[r²SCAN on HSE06 geometries] monoclinic HfO2 (space group #14), (W_Hf + v_O) complex, charge 0, spin 1, on the O site with 4 Hf at a mean 2.20 Å, about C1 symmetry, nucleus: Hf with 7 O at 2.04 to 2.25 Å, 3.4 Å from the atom with the most spin: ∫(ρ↑ − ρ↓) dV over the atom's Voronoi cell = 0.008 electrons
[DFT-r2SCAN] amorphous In-Ga oxide (In:Ga = 3:1), In atom (bonded to 5 O and 1 H; to 5 O without the defect; 2.09 Å from the defect) at an O vacancy with one H 2.6 Å away (charge -1; as H on metal; the missing O was bonded to 3 In; the metals nearest to the vacant site are In at 1.6 Å, In at 2.2 Å, In at 2.5 Å, In at 2.8 Å and Ga at 3.0 Å) (remark: not checked against measurements; a learned potential made the glass; it may ionize in a larger cell; metals trap two of the electrons, and in HSE06 such forms are almost never as stable as charge +1; without the cell's charged background, about 0.2 eV higher per unit of positive charge; with the core hole its sign may differ): initial-state In 1s core-level shift (CLS) from the mean In binding energy in the defect-free film = -0.19 eV, change in the atom's initial-state In 1s binding energy on introducing the defect = -0.03 eV
[PBEsol on HSE06 geometries] 4H-SiC (space group P63mc), As on Si's site next to vanadium (V, which isn't a vacancy) on Si's site, 4H polytype, charge 0, spin 1, on the hexagonal site of Si and the quasi-cubic site of Si, about Cs symmetry, nucleus: Si with 4 C at 1.85 to 1.90 Å, 3.02 Å from the atom with the most spin, mean of 2 alike: ∫(ρ↑ − ρ↓) dV over the atom's Voronoi cell = 0.013 electrons
[DFT-r2SCAN] Σ3 (110) twist grain boundary in bcc Mo, 0 K tensile test along the GB normal without lateral cell relaxation, 450 eV cutoff, 39-site bicrystal with a minimum width of 2.7 Å and a boundary every 15 Å (remark: not checked against measurements; usually a few % past an instability): theoretical tensile strength from the maximum of the normal stress–strain curve = 41.3 GPa
[rev-vdW-DF2//r²SCAN+rVV10] bulk ScF3 crystal (space group Pm-3m), etch reaction ScF3(s) + N2H4(g) → ScF3(N2H4)(g) (remark: only r2SCAN+rVV10 has a lab check's verdict): overall reaction energy per removed atom = 1.82 eV
[r²SCAN ΔSCF on r²SCAN+rVV10 geometries] amorphous Al2O3 with 7.2 OH groups/nm², N atom (in a molecule with no bond to the surface; bonded to 3 Si) of intact adsorbed trisilylamine, 0.90 nm⁻² coverage (remark: its lab check passed, but had no case like this; one small patch, and a learned potential made the glass; the surface is metastable, as it has a lower form): N 1s core-level binding energy (CLBE, from the surface's pre-adsorption vacuum level, aligned to one measured peak) = 402.61 eV
[DFT-HSE06] interstitial hydrogen close to the interface between pseudomorphic In0.5Ga0.5As and InP(001), 3.1 Å deep on the In0.5Ga0.5As side of interface 1, q = +1 bonds to 1 As, q = -1 bonds to 1 Ga (remark: one site in one model): total spin magnetisation in charge state +1 = 0.00 μB, shortest interatomic distance from the H atom to a bonded neighbour, As, charge state +1 = 1.531 Å, IAO-based partial atomic charge on H at total charge +1 = -0.04 e
[rev-vdW-DF2] reaction Rh(C2H4)2(Cp)* → Rh(cyclo[CCHCHCHCH])(C2H4)2* + H* on Rh(211) precovered with 7.3 CO per nm², slab area 1.78 × 10⁻¹⁴ cm² per cell (remark: this method missed its lab check on clean surfaces' barriers; the clean surface was searched harder than the layer; the clean surface's value is doubtful): change in transition-state energy from the clean surface, with both energies relative to the gas = 1.40 eV